| compound | space group | system | functional | remark | result |
|---|---|---|---|---|---|
| BiAg₃Se₄ | C2/m | - | DFT-HSE06 | - | mean density of states in a window of roughly ±0.2 eV centred on EF 0.302 states/eV per atom |
| Y₂TeS | R-3m | - | AM05 | - | mean density of states in a window of roughly ±0.2 eV centred on EF 0.369 states/eV per atom; mean Fermi velocity ⟨vF⟩ 3.675 10⁵ m/s |
| PbMoTiC | P6₃mc | - | rev-vdW-DF2 | - | mean density of states in a window of roughly ±0.2 eV centred on EF 0.396 states/eV per atom |
| Ge2Si2C | Imm2 | -2.4% biaxial strain in the (100) plane | GFN1-xTB (tight binding) | - | mean density of states in a window of roughly ±0.2 eV centred on EF 0.096 states/eV per atom; strain energy 11.50 meV per atom; half-trace of the in-plane stress tensor (compression negative) -4.218 GPa |
| Ag2Al | C2/c | - | TM | - | mean density of states in a window of roughly ±0.2 eV centred on EF 0.304 states/eV per atom |
| FeMn | P6mm | - | HISS | - | mean density of states in a window of roughly ±0.2 eV centred on EF 0.315 states/eV per atom; spin polarisation in the vicinity of the Fermi level -33.32 %; largest local magnetic moment (spin contribution) 4.041 μ_B |
| Ge4SiC5 | R3m | at 8 GPa | DFT-HSE06 | - | mean density of states in a window of roughly ±0.2 eV centred on EF 0.100 states/eV per atom |
| La4VP2Se | P2/m | - | AM05 | not the ground state | mean density of states in a window of roughly ±0.2 eV centred on EF 0.620 states/eV per atom; spin polarisation in the vicinity of the Fermi level 15.94 %; largest local magnetic moment (spin contribution) 2.891 μ_B |
| CuNi₂Ru₃ | P3m1 | - | LDA (VWN) | - | mean density of states in a window of roughly ±0.2 eV centred on EF 1.070 states/eV per atom |
| PbNi₄Ca₄ | C2/m | - | WC | - | mean density of states in a window of roughly ±0.2 eV centred on EF 0.651 states/eV per atom |
| FeCoPd6 | P4/mmm | -2.25% biaxial strain in the (001) plane, other dimensions held | HSE03 | - | mean density of states in a window of roughly ±0.2 eV centred on EF 0.470 states/eV per atom; spin polarisation in the vicinity of the Fermi level -54.70 %; largest local magnetic moment (spin contribution) 3.759 μ_B |
| MnCoIn | I4mm | - | DFT (LDA) | - | mean density of states in a window of roughly ±0.2 eV centred on EF 1.013 states/eV per atom; mean Fermi velocity ⟨vF⟩ 2.272 10⁵ m/s; spin polarisation in the vicinity of the Fermi level -38.78 %; largest local magnetic moment (spin contribution) 2.925 μ_B; magnetocrystalline anisotropy energy (MAE, easy axis positive) 0.075 meV per atom; MAE per unit volume (positive for easy-axis anisotropy) 0.873 MJ/m³ |
| Nb2SiSTe | P3m1 | - | HSE06+D3(BJ) | - | mean density of states in a window of roughly ±0.2 eV centred on EF 0.235 states/eV per atom |
| PdKF₆ | R-3m | -1.2% uniaxial strain parallel to [1-100] | DFT-r2SCAN | - | mean density of states in a window of roughly ±0.2 eV centred on EF 1.072 states/eV per atom; strain energy 0.416 meV per atom; uniaxial stress (tension positive) -0.545 GPa |
| WHf₂Si₂Ge | Cmmm | - | HLE17 | - | mean density of states in a window of roughly ±0.2 eV centred on EF 0.589 states/eV per atom |
| HfFeAl5 | P4/mmm | -3.6% biaxial strain in the (110) plane, other dimensions held | rVV10 | doubtful: the average over energy may be far from the value at the Fermi level itself, and can even change the other way | mean density of states in a window of roughly ±0.2 eV centred on EF 0.372 states/eV per atom |
| A15 AuNb₃ | - | biaxially strained by +1.5% in the (111) plane | DFT-r2SCAN | - | mean density of states in a window of roughly ±0.2 eV centred on EF 1.411 states/eV per atom; strain energy 4.152 meV per atom; half-trace of the in-plane stress tensor (compression negative) 2.905 GPa |
| Ru₄La₂GeSb₃ | P-4m2 | - | revTPSS | doubtful | mean density of states in a window of roughly ±0.2 eV centred on EF 0.749 states/eV per atom |
| CrSrPO₂ | P4/mmm | under an applied pressure of 4 GPa | MS2 | - | mean density of states in a window of roughly ±0.2 eV centred on EF 0.625 states/eV per atom |
| CaLaAg2Pb2 | P-3m1 | on the lattice of CaLaCu2Pb2 | DFT-PBEsol | - | mean density of states in a window of roughly ±0.2 eV centred on EF 0.407 states/eV per atom |
| GaAgMgBa | R3m | +2.4% uniaxial strain parallel to [0001] | DFT-HSE06 | - | mean density of states in a window of roughly ±0.2 eV centred on EF 0.503 states/eV per atom; mean Fermi velocity ⟨vF⟩ 4.411 10⁵ m/s |
| Ga₃Co₂V₃ | P-62m | - | DFT-r2SCAN | - | mean density of states in a window of roughly ±0.2 eV centred on EF 0.754 states/eV per atom |
| ScSi₂ (scandium disilicide) | Cmcm | - | DFT (LDA) | - | mean density of states in a window of roughly ±0.2 eV centred on EF 0.367 states/eV per atom |
| AlTa₂C MAX phase | - | under an applied pressure of 10 GPa | r2SCAN+SOC | - | mean density of states in a window of roughly ±0.2 eV centred on EF 0.302 states/eV per atom |
| AgPtK₅O₂ | P4/mmm | - | AM05 | - | mean density of states in a window of roughly ±0.2 eV centred on EF 0.911 states/eV per atom; G_Hill 12.65 GPa; Hill Young's modulus EH 32.53 GPa; single-crystal elastic constant C11 50.23 GPa; single-crystal elastic constant C12 7.61 GPa; single-crystal elastic constant C13 10.59 GPa |
| Zr₅Si₂C₃ | R-3m | - | DFT-r2SCAN | - | mean density of states in a window of roughly ±0.2 eV centred on EF 0.312 states/eV per atom; G_Hill 111.9 GPa; Hill Young's modulus EH 274.6 GPa; single-crystal elastic constant C11 303.1 GPa; single-crystal elastic constant C12 88.23 GPa; single-crystal elastic constant C13 107.4 GPa |
| CrK₂Cl₂Br₂ | I4/mmm | - | DFT-r2SCAN | - | mean density of states in a window of roughly ±0.2 eV centred on EF 0.148 states/eV per atom; spin polarisation in the vicinity of the Fermi level 100 %; largest local magnetic moment (spin contribution) 3.809 μ_B |
| NiFe₂Mn | P4/mmm | - | r2SCAN+rVV10 | - | mean density of states in a window of roughly ±0.2 eV centred on EF 0.638 states/eV per atom; mean Fermi velocity ⟨vF⟩ 3.474 10⁵ m/s; spin polarisation in the vicinity of the Fermi level -51.44 %; largest local magnetic moment (spin contribution) 3.491 μ_B |
| Ag₂Mn₃Rh | Pm | - | optB88-vdW | - | mean density of states in a window of roughly ±0.2 eV centred on EF 0.689 states/eV per atom; spin polarisation in the vicinity of the Fermi level -11.91 %; largest local magnetic moment (spin contribution) 3.787 μ_B |
| PtRh₂Sc₃ | P4/mmm | - | r2SCAN+SOC | doubtful: the k-mesh, or the interpolation on it, may be too coarse | mean density of states in a window of roughly ±0.2 eV centred on EF 0.426 states/eV per atom |
| Ga₂Fe₆N | Fm-3m | - | vdW-DF-cx | - | mean density of states in a window of roughly ±0.2 eV centred on EF 0.920 states/eV per atom; spin polarisation in the vicinity of the Fermi level -26.71 %; largest local magnetic moment (spin contribution) 1.714 μ_B |
| Mo₂V₇ | C2/m | - | DFT (LDA) | - | mean density of states in a window of roughly ±0.2 eV centred on EF 1.366 states/eV per atom |